Simulation summary

## freestanding (001)-oriented HfO2 thin film 6 cation layers thick, cut from the ferroelectric orthorhombic Pca2_1 phase, polar along c, 1×2 in-plane supercell, 2 ion pairs adsorbed (OH⁻ on the positive side, H⁺ on the negative side), 1 substitutional calcium on hafnium sites and 1 oxygen vacancy per 52 Å² supercell, dopants in the cation plane nearest the positive polar surface
PBEsol on r2SCAN+rVV10 geometries results
remark: the same calculation in r2SCAN+rVV10 missed its lab check
segregation energy from the film's middle (negative if favorable): -0.403 eV per Ca